ferroelectric lithium tantalate, cobalt-on-tantalum substitution (Co_Ta), 1 in 8; PBEsol+SOC; net spin moment of the cell 1.999 μB; largest spin moment on one atom 1.124 μB; largest orbital moment on one atom, in size 0.109 μB
cubic intermetallic AgCu4Bi (F-43m), palladium-on-copper substitution (Pd_Cu), 1 in 16; optB88-vdW; density of states within about 0.4 eV of the Fermi level 0.295 states/eV per atom